DFT results

tetragonal Zn$_{2}$SnSe$_{4}$ (space group P$\bar{4}$2m), neutral Se monovacancy, 28 atoms/cell by WC → calculated widest gap near the Fermi level 0.836 eV, calculated gap between filled and empty levels 0.836 eV
johachidolite (CaAlB$_{3}$O$_{7}$), Al-site Zn, 1-in-4 replacement by HSE → calculated widest gap near the Fermi level 5.768 eV, calculated gap between filled and empty levels 1.157 eV, net spin moment of the cell 1 μB, largest spin moment on one atom 0.213 μB
tetragonal MnZnCr$_{4}$S$_{8}$ (space group I$\bar{4}$m2), Cr-site Sn, 1-in-8 replacement by HSE (remark: doubtful: the moment doesn't fit the electron count, so bands are partly filled on this k-mesh) → calculated widest gap near the Fermi level 0.998 eV, calculated gap between filled and empty levels 0.000 eV, net spin moment of the cell 10.5 μB, largest spin moment on one atom 4.411 μB
Sr4BiTe2Br (space group I4/mmm) by DD-RSH-CAM → calculated widest gap near the Fermi level 1.929 eV, calculated gap between filled and empty levels 1.929 eV
monoclinic MgCd$_{2}$Hg$_{2}$Te$_{5}$ (space group Cm), Hg-site Au (site 1 of 2), 1-in-6 replacement by MS-PBEl → calculated widest gap near the Fermi level 0.408 eV, calculated gap between filled and empty levels 0.000 eV
alpha-CaB$_{2}$H$_{8}$ (space group Fddd), neutral Li at an interstitial site, 44 atoms/cell by HSE → calculated widest gap near the Fermi level 6.145 eV, calculated gap between filled and empty levels 0.000 eV
orthorhombic Ta$_{2}$NbVO$_{10}$ (space group Amm2), Ta-site Mo (site 1 of 2), 1-in-4 replacement by HSE → calculated widest gap near the Fermi level 1.927 eV, calculated gap between filled and empty levels 0.878 eV, net spin moment of the cell 1 μB, largest spin moment on one atom 0.420 μB
rhombohedral ScAgTe$_{2}$ (space group R3m) by r²SCAN → calculated widest gap near the Fermi level 0.567 eV, calculated gap between filled and empty levels 0.567 eV